Simulation summary

Q: What does HSE06 give for the point defect Fe_Al in sapphire (Al2O3) (charge 0, spin 5/2, about C3 symmetry, nucleus: Fe with 6 O at 1.92 to 2.07 Å, part of the defect and with the most spin) (remark: transition-metal guests' couplings missed their lab check; the orbital term is left out, and may be large)?
A: The isotropic ⁵⁷Fe hyperfine coupling a is -20.5 MHz and the axial ⁵⁷Fe hyperfine coupling b (A∥ = a + 2b) is -0.10 MHz.

Q: What does DD-PBE0 on HSE06 geometries give for Al on Si's site next to interstitial Fe in diamond cubic Si (space group Fd-3m) (charge +1, spin 2, about Cs symmetry, nucleus: Fe with 1 Al at 2.45 Å and 9 Si at 2.47 to 2.90 Å, part of the defect and with the most spin) (remark: transition-metal guests' couplings missed their lab check; the orbital term is left out, and may be large)?
A: The isotropic ⁵⁷Fe hyperfine coupling a is -10.9 MHz and the axial ⁵⁷Fe hyperfine coupling b (A∥ = a + 2b) is -1.81 MHz.

Task: estimate the PBEsol on HSE06 geometries result for the point defect Fe_i in 4H-SiC (space group P63mc, #186) (4H polytype, charge 0, spin 1, about C3v symmetry, nucleus: Fe with 4 C at 1.83 to 2.05 Å and 6 Si at 2.21 to 2.33 Å, part of the defect and with the most spin) (remark: transition-metal guests' couplings missed their lab check; the orbital term is left out, and may be large).
Answer: isotropic ⁵⁷Fe hyperfine coupling a -10.4 MHz and axial ⁵⁷Fe hyperfine coupling b (A∥ = a + 2b) 3.77 MHz